Simulation summary

1. polar o-phase (Pca21) ZrO<sub>2</sub> (101) film with 8 layers of metal ions and vacuum on both sides, polar axis along c, 2 H<sub>2</sub>O adsorbed on each surface per 37 Å² cell: r²SCAN+rVV10 (remark: not checked against measurements; it may have no barrier to the lower form; only metastable) effective coordination number in cation layer 1, counted from the positively polarized surface 6.3, effective coordination number in cation layer 2, counted from the positively polarized surface 6.6, effective coordination number in cation layer 3, counted from the positively polarized surface 6.6, effective coordination number in cation layer 4, counted from the positively polarized surface 6.5, effective coordination number in cation layer 5, counted from the positively polarized surface 6.5, effective coordination number in cation layer 6, counted from the positively polarized surface 6.5
2. a free-standing (111) film of 5 cation layers cut from monoclinic (P21/c) Hf0.5Zr0.5O2, Hf and Zr in alternate planes, at -3% biaxial strain, bare: r²SCAN+rVV10 (remark: not checked against measurements) effective CN in cation plane 1, counted from the surface of higher vacuum energy 5.5, effective CN in cation plane 2, counted from the surface of higher vacuum energy 6.5, effective CN in cation plane 3, counted from the surface of higher vacuum energy 6.5, effective CN in cation plane 4, counted from the surface of higher vacuum energy 6.5, effective CN in cation plane 5, counted from the surface of higher vacuum energy 5.5
3. freestanding (001)-oriented monoclinic HfO<sub>2</sub> (P21/c) thin film with a thickness of 2 cation layers, 26 Å² surface cell, 2 × (one O swapped for 2 F) on each of the top and bottom faces: r²SCAN+rVV10 (remark: not checked against measurements) effective co-ordination number of cation layer 1, counting inwards from each face and averaging the two 6.6
4. isolated MgO(100) slab of 8 cation planes built from the B1 (Fm-3m) phase, 2×2 surface supercell (35 Å²), each surface carrying 2 substitutional NH on O sites: r²SCAN+rVV10 (remark: not checked against measurements) effective co-ordination number of cation layer 1, counting inwards from each face and averaging the two 5.0, effective co-ordination number of cation layer 2, counting inwards from each face and averaging the two 5.9, effective co-ordination number of cation layer 3, counting inwards from each face and averaging the two 6.0, effective co-ordination number of cation layer 4, counting inwards from each face and averaging the two 6.0
5. free-standing TiO<sub>2</sub>(110) thin film (rutile, P42/mnm, 4 cation layers), 2×1 cell, with 1 × (O replaced by 2 F) on each face per 38 Å² cell: r²SCAN+rVV10 (remark: not checked against measurements) effective co-ordination number of cation layer 1, counting inwards from each face and averaging the two 5.3, effective co-ordination number of cation layer 2, counting inwards from each face and averaging the two 5.8